Within harmonic transition-state theory on RPBE//rev-vdW-DF2, surface decomposition of CH4* to CH3* + H* on the Si termination of CoSi2(111) (remark: the barrier may be too low, as DFT didn't follow the whole path) is found to have a log10 of the forward rate constant in s⁻¹ (200 °C) of -6.2, a log10 of the forward rate constant in s⁻¹ (300 °C) of -3.5, a log10 of the forward rate constant in s⁻¹ (400 °C) of -1.6, a log10 of the backward rate constant in s⁻¹ (300 °C, per site at unit coverages) of 0.5 and a log10 of the reaction probability per collision from the gas (300 °C) of -16.1.
an isolated pair of neutral Sr and Ru atoms (lowest electronic state found) was studied in scalar-relativistic r²SCAN, where its highest occupied orbital energy (0.8 Å apart) equals -3.85 eV, its highest occupied orbital energy (0.9 Å apart) equals -4.76 eV, its highest occupied orbital energy (1 Å apart) equals -5.80 eV, its highest occupied orbital energy (1.1 Å apart) equals -6.06 eV, its highest occupied orbital energy (1.2 Å apart) equals -5.66 eV and its highest occupied orbital energy (1.3 Å apart) equals -5.26 eV.
the bond scission of adsorbed CH2CH2I that gives CH2CHI* and H* on molybdenum (110) was studied in harmonic transition-state theory on r²SCAN+rVV10//rev-vdW-DF2 (remark: the same calculation in rev-vdW-DF2 missed its lab check on barriers; the path may rise further; only an estimate, as no saddle converged; a reactant or product has no intact minimum), where its log10 of the forward rate constant in s⁻¹ (200 °C) equals 11.1, its log10 of the forward rate constant in s⁻¹ (300 °C) equals 11.3 and its log10 of the forward rate constant in s⁻¹ (400 °C) equals 11.5.
a shorted capacitor of polar (Pca21) Hf0.5Zr0.5O2 (111) between W-ended WN(0001) electrodes (6 cation planes thick, ordered alloy, NiAs-type WN strained to fit the film, abrupt single-domain model, polarization counted from cubic fluorite, planes counted from the interface that the polarization points away from) was studied in r²SCAN+rVV10 (remark: not checked against measurements), where its density of states at the Fermi level in cation plane 1 equals 0.038 per eV per cation, its density of states at the Fermi level in cation plane 2 equals 0.0021 per eV per cation, its density of states at the Fermi level in cation plane 3 equals 0.00011 per eV per cation, its density of states at the Fermi level in cation plane 4 equals 0.00042 per eV per cation, its density of states at the Fermi level in cation plane 5 equals 0.0060 per eV per cation and its density of states at the Fermi level in cation plane 6 equals 0.14 per eV per cation.
A Cl atom (bonded to 3 Rh of the surface; one of 2 alike) of reacted Si2Cl6 (split into 2 × Cl2Si (on Rh) and 2 × Cl (on Rh)) on clean Rh(111) (θ = 1.01 nm⁻²) was studied in r²SCAN+rVV10 (remark: other products may be lower), where its shortest bond length Cl-Rh (to the surface) equals 2.41 Å, its longest bond length Cl-Rh (to the surface) equals 2.45 Å and its height above the adsorbate-free surface's top heavy atom equals 1.9 Å.
monoclinic (P21/c) ZrO2 with Ga on 6.25% of the cation sites and compensating vacancies on 1.56% of the O sites (clamped to the polar phase's (111) plane at +2% biaxial strain, in its own lowest orientation, one quasi-random Zr30Ga2O63 cell) was studied in DFT (r2SCAN) (remark: not checked against measurements), where its shortest edge of the pseudocubic cell equals 4.985 Å, its middle edge of the pseudocubic cell equals 5.159 Å and its longest edge of the pseudocubic cell equals 5.315 Å.
Within r²SCAN+rVV10, a C atom (in C4H12NSi; bonded to 3 H and Si; one of 2 alike) of the adsorbed product of the step O-H* + SiMe2(NMe2)2 → O-SiMe2(NMe2)* + HNMe2 on OH-terminated amorphous SiO2 (4.1 OH nm⁻²) (θ = 0.69 nm⁻²) (remark: one small patch, and a learned potential made the glass; the surface is metastable, as it has a lower form; the product may have lower forms) is found to have a bond length C-H of 1.09 Å, a bond length C-Si of 1.85 Å and a height above the adsorbate-free surface's top heavy atom of 1.9 Å.
Within DFT (r2SCAN), a complex of C on the Si site and Mg on the Si site in beta-trisilicon tetranitride in P6_3/m, hexagonal (charge 0, C1 symmetry, local vibrational mode: the 3rd highest of 4 found about its light atoms, mostly of atoms other than the defect's C, in a phonon gap) (remark: further local modes may be missing) is found to have a share of the mode's kinetic energy (on an N 1.42 Å from the defect's C) of 0.03.